r2SCAN+rVV10//rev-vdW-DF2 run on reaction cyclo[C(C)CCHC(CC)CHCH]* → CCHC(CC)CHCHCC* on Ru(0001) precovered with 9.8 O per nm², 1.02 nm² cell (remark: the same calculation in rev-vdW-DF2 missed its lab check on clean surfaces' barriers) finished: ΔETS relative to the clean surface (gas-phase reference for both) = 3.75 eV
r2SCAN+rVV10//rev-vdW-DF2 run on MoCl5* → MoCl4* + Cl* on Mo(110) precovered with 8.0 Cl/nm², 1.12 nm² cell (remark: the same calculation in rev-vdW-DF2 missed its lab check on clean surfaces' barriers; the barrier may be too high, as the path starts above the reactants' lowest state; the layer rearranges into a higher form than its reference, and a lower one may exist; the barrier may be too low, as DFT didn't follow the whole path; the clean surface's value is doubtful; it binds differently on the clean surface) finished: ΔETS relative to the clean surface (gas-phase reference for both) = 5.75 eV
optB88-vdW//rev-vdW-DF2 run on elementary step *N2H4 → 2 *NH2 on Rh(111) in the presence of 7.9 preadsorbed NH species per nm², 1.01 nm² cell (remark: the same calculation in rev-vdW-DF2 missed its lab check on clean surfaces' barriers; the barrier may be too high, as the path starts above the reactants' lowest state; the layer rearranges into a higher form than its reference, and a lower one may exist) finished: ΔETS relative to the clean surface (gas-phase reference for both) = 1.46 eV